With DFT-r2SCAN, we obtain for zirconium copper germanide (ZrCuGe2) [P4/nmm] a volumetric mass density of 7.56 g/cm3, an energy relative to competing phases of -16 meV/atom, a cohesive energy Ec of 4.84 eV/atom and a density of states at the Fermi level of 0.40 per eV per atom.
With DFT-r2SCAN, we obtain for Cu7Ag [Pmmm] a volumetric mass density of 9.39 g/cm3, an energy relative to competing phases of 50 meV/atom, a cohesive energy Ec of 3.72 eV/atom and a density of states at the Fermi level of 0.27 per eV per atom.
With DFT-r2SCAN, we obtain for Fe4As5Te3 [P1] a volumetric mass density of 7.78 g/cm3, an energy relative to competing phases of 23 meV/atom and a cohesive energy Ec of 3.42 eV/atom.
With DFT-r2SCAN, we obtain for iron arsenide (Fe5As4) [I4/m] a volumetric mass density of 7.29 g/cm3, a cohesive energy Ec of 3.96 eV/atom and a density of states at the Fermi level of 0.379 per eV per atom.
Calculations on magnesium niobium oxide (MgNbO3) [P-3c1] with DFT-r2SCAN yield a volumetric mass density of 5.08 g/cm3, an energy relative to competing phases of 44 meV/atom and a cohesive energy Ec of 6.20 eV/atom.
Calculations on MgZn3Te4 [P-43m] with DFT-r2SCAN yield a volumetric mass density of 5.08 g/cm3, an energy relative to competing phases of 16 meV/atom and a cohesive energy Ec of 2.58 eV/atom.
Calculations on Ta3W2Ni4 [I4/mmm] with DFT-r2SCAN yield a volumetric mass density of 14.92 g/cm3, an energy relative to competing phases of 25 meV/atom, a cohesive energy Ec of 6.72 eV/atom and a density of states at the Fermi level of 0.44 per eV per atom.
With DFT-r2SCAN, we obtain for scandium zirconium carbide (ScZrC) [Pmmn] a volumetric mass density of 4.71 g/cm3, a cohesive energy Ec of 6.44 eV/atom and a density of states at the Fermi level of 0.648 per eV per atom.
With DFT-r2SCAN, we obtain for the Hf-Au compound HfAu [Cmcm] a volumetric mass density of 15.74 g/cm3, an energy relative to competing phases of 84 meV/atom, a cohesive energy Ec of 5.42 eV/atom and a density of states at the Fermi level of 0.69 per eV per atom.
With vdW-DF-cx, we obtain for Hf2NSe2 [R-3m] a volumetric mass density of 9.78 g/cm3, an energy relative to competing phases of 108 meV/atom and a density of states at the Fermi level of 0.29 per eV per atom.
With DFT-r2SCAN, we obtain for magnesium gallium aluminum telluride (MgGaAlTe4) [I-4] a volumetric mass density of 4.58 g/cm3 and a cohesive energy Ec of 3.12 eV/atom.
Calculations on cesium zirconium selenide (CsZr3Se6) [Cm] with DFT-r2SCAN yield a volumetric mass density of 4.32 g/cm3, an energy relative to competing phases of -9 meV/atom, a cohesive energy Ec of 4.95 eV/atom and a density of states at the Fermi level of 0.38 per eV per atom.
Calculations on Cd5Te4S [R3m] with r2SCAN+rVV10 yield a volumetric mass density of 5.62 g/cm3, an energy relative to competing phases of 31 meV/atom and a cohesive energy Ec of 2.50 eV/atom.
Calculations on bismuth rhodium telluride (BiRh2Te3) [Pc] with DFT-r2SCAN yield a volumetric mass density of 9.07 g/cm3, an energy relative to competing phases of 20 meV/atom, a cohesive energy Ec of 3.75 eV/atom and a density of states at the Fermi level of 0.45 per eV per atom.
Calculations on calcium titanate-type MgAl2O4 with DFT-r2SCAN yield a volumetric mass density of 3.96 g/cm3, an energy relative to competing phases of 97 meV/atom and a cohesive energy Ec of 6.05 eV/atom. Experimentally, MgAl2O4 (Fd-3m) has a cohesive energy of 6.101 eV per atom. Experimentally, MgAl2O4 (spinel, Fd-3m) has a density of 3.55 g/cm³ (specific gravity of mineral).
With DFT-r2SCAN, we obtain for the Nb-Ru-Ga compound NbRu3Ga4 [Im-3m] a volumetric mass density of 9.84 g/cm3, an energy relative to competing phases of 320 meV/atom, a cohesive energy Ec of 4.76 eV/atom and a density of states at the Fermi level of 0.82 per eV per atom.